solid Y(C10H10F7O2)3(bipy) (C10H10F7O2 has SMILES CC(C)(C)C(=O)C=C([O-])C(F)(F)C(F)(F)C(F)(F)F), molecular crystal, space group P21/c, 4 formula units per primitive cell, hypothetical packing copied from the Dy analogue by rev-vdW-DF2 → mean Y-O bond length 2.320 Å, mean Y-N bond length 2.530 Å, shortest intermolecular F-C contact 2.99 Å, shortest intermolecular H-H contact 2.17 Å, shortest intermolecular F-H contact 2.46 Å